Computed values

Crystal & System & Method & Hirshfeld charge of the manganese atom [e] & Total Hirshfeld charge of the C2H5C5H4 fragment [e] & Hirshfeld charge on the OH ligand [e] & Mn Hirshfeld spin population & Hirshfeld α−β spin population on the EtCp ligand & Integrated spin density on the OH ligand (Hirshfeld partitioning) \\
\hline
gaseous Mn(EtCp)(OH)⁻ & quintet, anion of: (ethylcyclopentadienyl)(hydroxo)manganese & ωB97X-D3(BJ) & -0.03 & -0.57 & -0.40 & 3.91 & 0.05 & 0.04 \\